First-principles data

•GeO_3 dangling-bond defect in the near-interface region of a nitrided GeO2/Ge(001) stack, 5.1 Å into the amorphous GeO2 from interface 1, total charge 0, reaction: Ge• + HF → Ge-F + H | r2SCAN meta-GGA (remark: one path at one site in one model; the released atom ends up bonded, not free; only H's modes are counted; not checked against measurements) | zero-point correction to the forward barrier (with hydrogen) -0.188 eV | zero-point correction to the forward barrier (with deuterium) -0.133 eV | zero-point correction to the reverse barrier (with hydrogen) -0.084 eV | zero-point correction to the reverse barrier (with deuterium) -0.060 eV | zero-point correction to the reaction energy (with hydrogen) -0.104 eV | zero-point correction to the reaction energy (with deuterium) -0.074 eV
amorphous InGaZnO4 with 6.9 OH/nm², band of the O-H stretch of weakly hydrogen-bonded OH bonded to Ga and In (one mode per cell) at the reacting site after the step O-H* + O-SiMe2(NMe2)* → (O)2SiMe2* + HNMe2 (earlier: SiMe2(NMe2)2 binds at O-H and loses NMe2 as HNMe2), supercell cross-section 1.2 nm² | r2SCAN+rVV10 (remark: such values missed their lab check in r2SCAN+rVV10; one small patch, and a learned potential made the glass; the product may have lower forms; rough for a hydrogen-bonded group) | anharmonic wavenumber (Morse estimate) 3493 cm-1
amorphous In-Ga-Zn oxide (In:Ga:Zn = 2:1:1), O atom (bonded to 3 In and 1 Ga; 3.71 Å from the defect) at interstitial H (charge -1; as H on metal; nearest metals In at 1.8 Å, Ga at 1.9 Å, Ga at 2.7 Å, Ga at 3.2 Å and In at 3.2 Å) | HSE06 on r2SCAN geometries (remark: such values missed their lab check; a learned potential made the glass; the structure isn't a minimum in HSE06; usually not the lowest form at this charge; includes a lasting rearrangement of the glass) | quadrupole coupling C_Q of ¹⁷O 1.72 MHz
NiSi2 (Fm-3m), Cd on Ni's site, rich limits set by the pure elements or spontaneous vacancies, ignoring other compounds | r2SCAN meta-GGA (remark: not checked against measurements) | solution energy (Ni-rich, Cd from bulk Cd) 4.70 eV | solution energy (Si-rich, Cd from bulk Cd) 4.36 eV
the reaction Zr(CH3O)(MeCp)2(CH3)* + H* → Zr(MeCp)2(CH3)* + CH3OH* on Al-terminated D023-ZrAl3(110) | optB88-vdW//rev-vdW-DF2 (remark: the same calculation in rev-vdW-DF2 missed its lab check; the saddle is only one stage's, and another may be higher; the barrier may be too low, as DFT didn't follow the whole path; DFT didn't follow the whole path) | activation barrier from the separately adsorbed reactants 2.41 eV
amorphous In-Zn oxide (In:Zn = 2:1), In atom (bonded to 5 O; 3.47 Å from the defect) at two interstitial H from a split H2 (charge 0; as one H on metal and a hydroxyl; the metals nearest to either H are Zn at 1.6 Å, Zn at 1.7 Å, In at 2.6 Å, Zn at 2.6 Å and In at 2.6 Å) | r2SCAN meta-GGA (remark: such values missed their lab check, which had only other elements; a learned potential made the glass) | quadrupole coupling C_Q of ¹¹⁵In -104 MHz | field-gradient asymmetry η 0.88
TiSi (titanium monosilicide) (Pnma, #62), dissolved In, chemical potentials bounded by the elemental phases or spontaneous vacancy formation, competing compounds not considered | RPBE on r2SCAN geometries (remark: the same calculation in r2SCAN missed its lab check) | equilibrium activation energy of diffusion by Si vacancies, from its most stable site (Ti-rich) 3.85 eV | equilibrium activation energy of diffusion by Si vacancies, from its most stable site (Si-rich) 5.33 eV
HfO2 (Pca21), F on O's site next to Zr on Hf's site, charge 0, spin 1/2, on the O site with 3 Hf at a mean 2.10 Å, about C1 symmetry, nucleus: Hf with 7 O at 2.05 to 2.23 Å, 3.38 Å from the atom with the most spin | HSE06 hybrid DFT (remark: the electron may be partly the host's own) | net spin on the atom (in its Voronoi cell) 0.018 electrons | net s spin on the atom (in its PAW sphere) 0.001 electrons | net d spin on the atom (in its PAW sphere) 0.017 electrons
hydroxylated (0001) surface of α-Al2O3 with a bridging OH density of 15.3 nm⁻², reaction O-H* + Cu(hfac)2 → O-Cu(hfac)* + Hhfac (first ligand exchange), periodic surface cell, 1.37 nm² | r2SCAN+rVV10 | zero-point correction to the adsorption energy before reaction -0.01 eV | zero-point correction to the reaction energy (from the separated reactants to the separated products) -0.02 eV
tetragonal perovskite barium titanate, manganese interstitial defect, best-case growth conditions for incorporation, μ_Mn = 0 eV with the elemental standard state as zero | r2SCAN with HSE06 band edges (remark: the perfect host is probably unstable at 0 K; a lower state may be missing; not checked against measurements) | formation energy with Fermi level at valence band top (charge +3) -5.53 eV | formation energy with Fermi level at valence band top (charge +2) -2.77 eV | formation energy with Fermi level in mid gap -0.57 eV
hydroxylated hexagonal La2O3(0001), with 10.0 OH per nm², reaction OH* + NH3 → NH2* + H2O (surface group's replacement), 1.20 nm² cell | rev-vdW-DF2//r2SCAN+rVV10 (remark: not checked against measurements) | adsorption energy before reaction (negative if bound) -0.52 eV | reaction energy (from the separated reactants to the separated products, at the best site found) 0.89 eV
diamond-cubic Ge (Fd-3m), P on Ge's site next to a vacancy of Ge, at the measured lattice, charge 0, spin 1/2, about Cs symmetry, nucleus: Ge with 4 Ge at 2.44 to 2.49 Å, 5.86 Å from the atom with the most spin, mean of 2 alike | PBEsol on HSE06 geometries (remark: probably depends on the cell's size; sensitive to the k-mesh; rough, as it's sensitive to the k-mesh; the isotropic part lacks core polarization) | isotropic ⁷³Ge hyperfine coupling a -7.49 MHz | axial ⁷³Ge hyperfine coupling b (A∥ = a + 2b) -1.93 MHz
amorphous In2O3, O atom (of those within 4 Å) whose 1s level changes most at an O vacancy holding two H (charge 0) | LAK ΔSCF on r2SCAN geometries (remark: not checked against measurements; a learned potential made the glass; some sites aren't minima in HSE06; some sites include a lasting rearrangement of the glass) | core-level O 1s binding-energy shift (relative to its element's mean in the defect-free film, mean over 7 sites) -0.04 eV | core-level O 1s binding-energy shift (relative to its element's mean in the defect-free film, lowest of 7 sites) -0.34 eV | core-level O 1s binding-energy shift (relative to its element's mean in the defect-free film, highest of 7 sites) 0.25 eV | scatter (1σ) of the core-level O 1s binding-energy shift (over 7 sites) 0.22 eV | core-level O 1s binding-energy shift (relative to its element's mean in the defect-free film, mean over the 3 sites where it's bonded to 3 In) -0.24 eV | core-level O 1s binding-energy shift (relative to its element's mean in the defect-free film, mean over the 4 sites where it's bonded to 4 In) 0.12 eV
HfB2 (hafnium diboride) (P6/mmm, #191), oxygen interstitial defect, H2O/H2 atmosphere at 1 bar per gas, in the absence of compound formation | PBEsol on rescaled r2SCAN geometries (remark: not checked against measurements) | log10 of the solubility in O atoms per host atom (100 °C) -61.1 | log10 of the solubility in O atoms per host atom (400 °C) -35.0 | log10 of the solubility in O atoms per host atom (800 °C) -22.7
amorphous gallium-zinc oxide (1:2 Ga:Zn), Ga atom (bonded to 4 O; 2.46 Å from the defect) at interstitial H (charge -1; as a hydroxyl; nearest metals Ga at 2.5 Å, Zn at 2.6 Å, Zn at 2.7 Å, Zn at 2.8 Å and Ga at 2.8 Å) | HSE06 on r2SCAN geometries (remark: such values missed their lab check; a learned potential made the glass; metals trap two of the electrons, and in HSE06 such forms are almost never as stable as charge +1) | quadrupole coupling C_Q of ⁷¹Ga 20.3 MHz
amorphous indium-gallium oxide (1:2 In:Ga), O atom (bonded to 1 In and 2 Ga; 2.74 Å from the defect) at interstitial H (charge -1; as H on metal; nearest metals Ga at 1.7 Å, In at 1.9 Å, In at 2.4 Å, Ga at 2.9 Å and Ga at 3.4 Å) | r2SCAN meta-GGA (remark: not checked against measurements; a learned potential made the glass; usually not the lowest form at this charge; without the cell's charged background, about 0.2 eV higher per unit of positive charge; with the core hole its sign may differ) | initial-state O 1s binding-energy shift (relative to its element's mean in the defect-free film) 0.48 eV | initial-state O 1s binding-energy shift (relative to the same atom without the defect) -0.05 eV
(Ca, Ti)-codoped w-AlN with Ca on 8.33% and Ti on 8.33% of cation sites, (0001) thin film, in-plane biaxial strain +3%, one Al40Ca4Ti4N48 quasirandom supercell, homogeneous ferroelectric switching along the path through the planar h-BN-like configuration | HSE06 on r2SCAN+rVV10 geometries (remark: not checked against measurements) | switching barrier 173.3 meV per formula unit
cubic diamond (carbon), palladium at a substitutional site, q = -2, S = 1, approx. C3v | HSE06 hybrid DFT | net spin on all the C atoms 1.35 electrons | net spin on all the Pd atoms 0.65 electrons
In-Ga-Zn oxide (amorphous, 2:3:1 metal atomic ratio), Ga atom (bonded to 4 O; 3.90 Å from the defect) at an O vacancy (charge 0; the missing O was bonded to 2 Ga and 1 Zn; nearest metals Ga at 0.9 Å, Ga at 2.0 Å, Zn at 2.2 Å, Zn at 2.9 Å and Ga at 3.2 Å) | LAK on r2SCAN geometries (remark: such values missed their lab check; a learned potential made the glass; includes a lasting rearrangement of the glass) | quadrupole coupling C_Q of ⁷¹Ga -15.3 MHz
a single Ag adatom on monolayer 1T-SnS2 | transition-state theory on rev-vdW-DF2 with r2SCAN+rVV10's prefactor (remark: the same calculation in r2SCAN+rVV10 missed its lab check on barriers) | rate per path of hopping in the easiest direction (25 °C) 3.8e+07 s⁻¹ | rate per path of hopping in the easiest direction (100 °C) 3.4e+08 s⁻¹ | rate per path of hopping in the easiest direction (250 °C) 4.1e+09 s⁻¹ | rate per path of hopping in the easiest direction (400 °C) 1.6e+10 s⁻¹
gaseous ZrH3, name: zirconium trihydride | PBE0-D3(BJ)//ωB97X-D3(BJ) (remark: a ground state's spin is unsure) | adiabatic electron affinity 0.78 eV
O interstitial near the interfaces of HfO2 on SiO2 on Si(110), 1.1 Å into the amorphous HfO2 from interface 3, the second interface of SiO2 with HfO2, bonded to 3 Hf + 1 O at charge 0, bonded to 2 Hf at charge -2, Fermi level at the VBM of Si, against O2 molecules | HSE06 hybrid DFT (remark: one site in one model; its depth differs with its charge; not checked against measurements) | formation energy (charge -2) 0.04 eV
reaction Ru(cymene)(chd)* + O* → Ru(cymene)* + cyclo[CH(O)CH2CH2CHCHCH]* on Ru(10-15) precovered with 5.9 O per nm², 1.69 nm² cell, chd: 1,3-cyclohexadiene, cymene: p-cymene | rev-vdW-DF2 (remark: this method missed its lab check on clean surfaces' barriers; the layer rearranges into a higher form than its reference, and a lower one may exist; an adsorbate's ring lies on the surface, and has nearly left its metal; an adsorbed state may be short-lived; it may split as it lands; the barrier may be far too high, as the path may not begin at the reactant's lowest pose; the search may have missed a lower arrangement of the layer; a lower path, on which other bonds change too, may exist; an earlier saddle may be higher) | activation barrier from the separately adsorbed reactants 2.19 eV
additional molybdenum atom in the amorphous Hf2Si2O5N2 matrix, electron chemical potential at midgap | DD-PBE0 on r2SCAN geometries (remark: not checked against measurements; a learned potential made the glass) | most stable charge state 2 e